First-principles data

Calculations on PdK₄P₂ in R3̄m with PET-OMat-S (machine-learned potential) yield a lowest Γ-point phonon frequency excluding acoustic modes (imaginary reported as negative) of 60.15 1/cm.

Calculations on Pt₂Rh₃ in R3̄m with SevenNet-l3i5 (machine-learned potential) yield a lowest Γ-point phonon frequency excluding acoustic modes (imaginary reported as negative) of 44.57 1/cm.

Calculations on TlBa₂PCl₂ in P6̄m2 with GGA-PBEsol yield a lowest Γ-point phonon frequency excluding acoustic modes (imaginary reported as negative) of 25.95 1/cm.

Calculations on ordered SrZr₀.₅Ti₀.₅O₃ in C2/m with GGA-PBEsol yield a lowest Γ-point phonon frequency excluding acoustic modes (imaginary reported as negative) of 60.81 1/cm.

With MACE-MPA-0 (machine-learned potential), we obtain for Ni₃PdPt₂ in P2/m a lowest Γ-point phonon frequency excluding acoustic modes (imaginary reported as negative) of 66.18 1/cm.

Calculations on Ta2MoMn in Fm-3m with MACE-MPA-0 (machine-learned potential) yield a lowest Γ-point phonon frequency excluding acoustic modes (imaginary reported as negative) of 149.5 1/cm.

Calculations on TaBaP₂ in R3̄m with rev-vdW-DF2 yield a lowest Γ-point phonon frequency excluding acoustic modes (imaginary reported as negative) of 73.62 1/cm.

Calculations on AgBaCoH6 in F-43m with GGA-PBEsol yield a lowest Γ-point phonon frequency excluding acoustic modes (imaginary reported as negative) of -295.4 1/cm, a direction-averaged optical dielectric constant of 5.858, a directionally averaged long-wavelength refractive index of 2.420 and a Δn (ne − no) of 0.000.

With GGA-PBEsol, we obtain for NbCa₂O₄ in I4/mmm a lowest Γ-point phonon frequency excluding acoustic modes (imaginary reported as negative) of -64.19 1/cm.

Calculations on GaCoMoC in P6̄m2 with HISS yield a lowest Γ-point phonon frequency excluding acoustic modes (imaginary reported as negative) of 89.00 1/cm.

Calculations on C₂H₉N₄O₄As in Cc (under 1.5 GPa) with rVV10 yield a lowest Γ-point phonon frequency excluding acoustic modes (imaginary reported as negative) of 41.62 1/cm.

With r2SCAN+D3(BJ), we obtain for C₁₄H₈N₂ in P2₁ (under 3 GPa) (remark: doubtful: this method may have relaxed the cell to another structure than the given one) a lowest Γ-point phonon frequency excluding acoustic modes (imaginary reported as negative) of 41.46 1/cm.

With MACE-MPA-0 (machine-learned potential), we obtain for Sn₆Cu₃Au₂Co in P3m1 a lowest Γ-point phonon frequency excluding acoustic modes (imaginary reported as negative) of 35.28 1/cm.

Calculations on Pd₆MnAl in P4/mmm with r²SCAN yield a lowest Γ-point phonon frequency excluding acoustic modes (imaginary reported as negative) of 34.95 1/cm.

Calculations on Al₅Ni₃ in C2/m with EAM (force field) yield a lowest Γ-point phonon frequency excluding acoustic modes (imaginary reported as negative) of 120.7 1/cm.

With PET-MAD-S 1.6 (machine-learned potential), we obtain for MoTi₂Cd in P4/mmm a lowest Γ-point phonon frequency excluding acoustic modes (imaginary reported as negative) of 124.6 1/cm.

Calculations on YAu4Hg2 in I4/mmm with PET-OMAD-S (machine-learned potential) yield a lowest Γ-point phonon frequency excluding acoustic modes (imaginary reported as negative) of 31.61 1/cm.

Calculations on Sc3TiSn2N2 in P3m1 with SevenNet-l3i5 (machine-learned potential) yield a lowest Γ-point phonon frequency excluding acoustic modes (imaginary reported as negative) of 60.95 1/cm.

With PET-OMAD-S (machine-learned potential), we obtain for WZr₃Ta₄ in P4/mmm a lowest Γ-point phonon frequency excluding acoustic modes (imaginary reported as negative) of 40.96 1/cm.

Calculations on BiGaMg₂O₆ in R3 with GGA-PBEsol yield a lowest Γ-point phonon frequency excluding acoustic modes (imaginary reported as negative) of 174.3 1/cm, a direction-averaged optical dielectric constant of 5.234 and a directionally averaged long-wavelength refractive index of 2.288.

With PET-OMAD-S (machine-learned potential), we obtain for Cd₃AsCl₃ in Pm a lowest Γ-point phonon frequency excluding acoustic modes (imaginary reported as negative) of 31.35 1/cm.

With PET-OMat-S (machine-learned potential), we obtain for Ga₂Al₄As₃Bi₃ in P3m1 a lowest Γ-point phonon frequency excluding acoustic modes (imaginary reported as negative) of 27.00 1/cm.

With PET-MAD-S 1.6 (machine-learned potential), we obtain for Bi₄Ag₂Ba₃ in C2/m a lowest Γ-point phonon frequency excluding acoustic modes (imaginary reported as negative) of 31.86 1/cm.

With PET-OMAD-S (machine-learned potential), we obtain for ordered CaAl₁.₅Ga₂.₅ in P2 a lowest Γ-point phonon frequency excluding acoustic modes (imaginary reported as negative) of 36.38 1/cm.